## (100) NdSF surface (#129), 5.8 Å film
HSE12 results
total magnetic moment per atom: 1.00 μB/atom

## DyWB4 (Pbam), (010) surface, 5.8 Å film
DFT-PBEsol results
total magnetic moment per atom: 0.82 μB/atom

## NbV3S12 (P1)
vdW-DF2 results
total magnetic moment per atom: 0.05 μB/atom

## Mn2Rh3Ge, (010) film, about 13 Å thick (on the ordered crystal's own axes), with Re for the outermost Mn
DFT-r2SCAN results
total magnetic moment per atom: 1.39 μB/atom